crystal	system	functional	remark	log10 k$_{b}$ (s⁻¹ per site, unit coverages) at 300 °C
CH(ads) → C(ads) + H(ads) on Mo(110) covered with 10.7 O atoms nm⁻²	1.12 nm² surface supercell	harmonic transition-state theory on RPBE//rev-vdW-DF2	the layer rearranges into a lower form than its reference; the layer has a lower arrangement that the search missed; the layer rearranges into a higher form than its reference, and a lower one may exist	3.5